1. VRuCoGa (P4mm): GGA-PBEsol density of states within about 0.2 eV of the Fermi level 0.882 states/eV per atom, mean Fermi velocity 1.663 10⁵ m/s, spin polarisation near the Fermi level 29.84 %, shear modulus (Hill average) 78.56 GPa, Young's modulus (Hill average) 207.6 GPa, elastic constant C11 285.0 GPa
2. YZnAl (P63/mmc), -1.2% biaxial strain in the (0001) plane: SG4 (remark: doubtful: the average over energy may be far from the value at the Fermi level itself, and can even change the other way) density of states within about 0.2 eV of the Fermi level 0.575 states/eV per atom
3. Ag2Cu2Zn (R-3m): optB88-vdW density of states within about 0.2 eV of the Fermi level 0.273 states/eV per atom
4. Mn$_{3}$Fe$_{2}$Pt (P3m1): AM05 (remark: not the ground state) density of states within about 0.2 eV of the Fermi level 1.434 states/eV per atom, spin polarisation near the Fermi level -20.41 %, largest spin moment on one atom 3.436 μB
5. Al$_{4}$N$_{3}$P (R3m), on the lattice of Ga4N3P: GGA-PBEsol density of states within about 0.2 eV of the Fermi level 0.097 states/eV per atom
6. Ti2NbSiGe5 (C2), at 2 GPa: HSE06 density of states within about 0.2 eV of the Fermi level 0.253 states/eV per atom
7. Al$_{3}$Cu$_{4}$ (I4/mmm), -0.5% uniaxial strain along [001]: optPBE-vdW density of states within about 0.2 eV of the Fermi level 0.199 states/eV per atom
8. Fe$_{2}$WCSn (P4/mmm), +2% biaxial strain in the (001) plane: mBEEF density of states within about 0.2 eV of the Fermi level 0.555 states/eV per atom, spin polarisation near the Fermi level -66.47 %, largest spin moment on one atom 2.230 μB
9. GdAu2Si2 (P4/nmm): HSE06 density of states within about 0.2 eV of the Fermi level 0.236 states/eV per atom, spin polarisation near the Fermi level 5.62 %, largest spin moment on one atom 7.097 μB
10. Co$_{3}$Ga$_{2}$Ge$_{2}$ (R$\bar{3}$m): GGA-PBEsol density of states within about 0.2 eV of the Fermi level 0.300 states/eV per atom
11. AgF$_{2}$ (silver(II) fluoride) (Immm), +4.5% biaxial strain in the (010) plane: rev-vdW-DF2 density of states within about 0.2 eV of the Fermi level 0.706 states/eV per atom, mean Fermi velocity 1.864 10⁵ m/s, energy relative to the unstrained cell 19.21 meV/atom, mean in-plane stress, positive in tension 4.665 GPa
12. Zn3Sb2 (P-3m1): GGA-PBEsol density of states within about 0.2 eV of the Fermi level 0.311 states/eV per atom, energy relative to the C2/m structure 26.52 meV/atom
13. InAl$_{3}$N$_{2}$As$_{2}$ (Cmm2): r²SCAN (remark: doubtful: it relaxed to a cell whose proportions differ from the given one's by over 8%) density of states within about 0.2 eV of the Fermi level 0.138 states/eV per atom
14. Mn$_{2}$Fe$_{3}$Al$_{3}$ (Pmmm): GGA-PBEsol (remark: doubtful: it relaxed to a cell whose proportions differ from the given one's by over 8%) density of states within about 0.2 eV of the Fermi level 0.831 states/eV per atom, spin polarisation near the Fermi level -42.87 %, largest spin moment on one atom 2.425 μB
15. Ti$_{3}$MoAl$_{2}$ (P4/mmm), at 2 GPa: r²SCAN density of states within about 0.2 eV of the Fermi level 0.611 states/eV per atom
16. Al2Au2Sn (P3m1), on the lattice of Ga2Au2Sn: r²SCAN density of states within about 0.2 eV of the Fermi level 0.410 states/eV per atom
17. PtSi (P63/mmc), on the lattice of PtGe: LAK density of states within about 0.2 eV of the Fermi level 0.363 states/eV per atom, mean Fermi velocity 8.974 10⁵ m/s
18. MnFeSe2F2 (Pm): rev-vdW-DF2 density of states within about 0.2 eV of the Fermi level 0.897 states/eV per atom, spin polarisation near the Fermi level -25.88 %, largest spin moment on one atom 3.665 μB
19. BaCaRu$_{2}$O$_{6}$ (P3m1): r²SCAN density of states within about 0.2 eV of the Fermi level 0.675 states/eV per atom
20. Fe$_{5}$Co$_{2}$Pt$_{2}$Ni (P4mm), -1.2% biaxial strain in the (100) plane: GGA-PBEsol density of states within about 0.2 eV of the Fermi level 0.854 states/eV per atom, spin polarisation near the Fermi level -58.35 %, largest spin moment on one atom 2.849 μB, energy relative to the unstrained cell 4.297 meV/atom, mean in-plane stress, positive in tension -4.570 GPa
21. CrRu$_{3}$ (Pmm2): GGA-PBEsol density of states within about 0.2 eV of the Fermi level 0.980 states/eV per atom, mean Fermi velocity 3.917 10⁵ m/s
22. YGe$_{3}$ (Cmcm), at 2 GPa: HSE06 density of states within about 0.2 eV of the Fermi level 0.289 states/eV per atom
23. AgSe (I4/m), +1.2% uniaxial strain along [001]: TASK density of states within about 0.2 eV of the Fermi level 0.320 states/eV per atom
24. V2CrSi6 (C222): OFR2 density of states within about 0.2 eV of the Fermi level 0.567 states/eV per atom
25. NbCo$_{7}$ (Fm$\bar{3}$m): OFR2 density of states within about 0.2 eV of the Fermi level 0.956 states/eV per atom, spin polarisation near the Fermi level -66.56 %, largest spin moment on one atom 1.962 μB
26. CsCd$_{4}$N$_{2}$As (P4/mmm), on the lattice of CsZn4N2As: LDA density of states within about 0.2 eV of the Fermi level 0.163 states/eV per atom
27. RhNiAgIn3 (Amm2), -2% biaxial strain in the (001) plane: r²SCAN density of states within about 0.2 eV of the Fermi level 0.393 states/eV per atom, mean in-plane stress, positive in tension -4.273 GPa
28. NbTi2Te6 (C2/m): rVV10 density of states within about 0.2 eV of the Fermi level 0.659 states/eV per atom
29. TiNbCo$_{6}$ (Fm$\bar{3}$m): WC density of states within about 0.2 eV of the Fermi level 1.150 states/eV per atom
30. Zr$_{2}$Fe$_{2}$Cu (C2/c): r2SCAN+rVV10 density of states within about 0.2 eV of the Fermi level 0.955 states/eV per atom
31. GaIn$_{3}$N$_{2}$Sb$_{2}$ (Pm): OFR2 density of states within about 0.2 eV of the Fermi level 0.278 states/eV per atom
32. ZrCu$_{4}$Zn (F$\bar{4}$3m): LDA density of states within about 0.2 eV of the Fermi level 0.269 states/eV per atom